[r2SCAN meta-GGA] AuGa3V12 (space group Pmmm, #47), neutral Au on the Ga site (Au(Ga)) (site 1 of 2), calculated in a cell of 32 atoms: mean outward displacement of first-shell atoms from the defect site = 0.059 Å, largest displacement of a host atom = 0.079 Å
[r2SCAN meta-GGA] Pd4Pt4Zn (space group I4/mmm, #139), (1 0 0) face, slab thickness = 8.2 Å: workfunction = 4.94 eV